Simulation summary

L10 NiFe (P4/mmm), uniaxially strained by +1.5% along [100] / HSE06 (remark: without LO-TO splitting) / ω_max(Γ) 252 cm^-1
epsilon-Cu3Sn (Pmmn), (010) biaxial strain, ε = -3.6% / HISS (remark: without LO-TO splitting) / ω_max(Γ) 232 cm^-1
ordered Ba2Mg0.5Zn0.5 (P4/mmm) / PBEsol (remark: without LO-TO splitting) / ω_max(Γ) 162 cm^-1
ZnBiI (Cmcm) / LDA (remark: without LO-TO splitting) / ω_max(Γ) 199 cm^-1